amorphous InGaZnO4, O atom (bonded to 2 In and 2 Ga; 2.96 Å from the defect) at an O vacancy holding two H (charge 0; as two H on metals; the missing O was bonded to 2 In and 1 Zn; nearest metals In at 2.0 Å, In at 2.4 Å, Zn at 3.2 Å, Ga at 3.3 Å and Ga at 3.6 Å); LAK on r2SCAN geometries (remark: such values missed their lab check; a learned potential made the glass); ¹⁷O quadrupole coupling C_Q (eQV_zz/h): -1.44 MHz